Computed values

formula & space group & case & method & remark & result \\
\hline
triclinic copper tungstate & - & Ca on the W site, substitution level 1/4 & AM05 & not the ground state & total magnetic moment per cell 2.008 μ_B; max. atomic spin moment m$_s$ 0.590 μ_B \\
famatinite-type Cu$_3$AsSe$_4$ & - & W on the Cu site (site 2 of 2), substitution level 1/12 & PBEsol & - & substitutional energy 1.19 eV \\
Ag$_6$InAl & R$\bar{3}$ & (11$\bar{2}$0) slab, film 11.5 angstroms in thickness & MACE-MPA-0 (machine-learned potential) & - & specific surface energy 0.65 J/m2 \\
RuAgO$_4$ & C2/c & neutral Ru vacancy, 24-atom simulation cell, with respect to the elemental phases & HSE06 & doubtful: it includes the strain energy of another functional's geometry & defect formation enthalpy ΔH$_f$ 11.32 eV \\
AlNbO4 & P21212 & (010) surface, 4.9 Å film & PBEsol & - & electron affinity 3.99 eV \\
TmFe2Si2 (100) surface & I4/mmm & film 3.9 angstroms in thickness & PBEsol & - & specific surface energy 2.14 J/m2 \\
Fe$_2$Co$_3$Ge & P$\bar{3}$m1 & Ni on the Fe site (site 2 of 3), substitution level 1/12 & r2SCAN & - & substitutional energy 0.63 eV \\
In$_6$GaP$_7$ & P1 & - & r2SCAN & - & lattice constant a 5.840 Å; unit-cell edge length b 7.148 Å; length of lattice vector c 9.235 Å \\
beta-osmium tetraphosphide & P$\bar{1}$ & (001) slab, film 11.7 angstroms in thickness & MACE-MPA-0 (machine-learned potential) & - & specific surface energy 1.53 J/m2 \\
KMnVF$_6$ & P312 & (11$\bar{2}$0) slab, film 5.5 angstroms in thickness & r2SCAN & - & IP 4.72 eV \\
MoAl$_5$ & P6$_3$22 & Ru on the Al site (site 2 of 3), substitution level 1/40 & PBEsol & - & substitutional energy 0.28 eV \\
Ba2AuN2 & C2/c & (010) surface, 4.3 Å film & HSE06 & - & IP 1.65 eV \\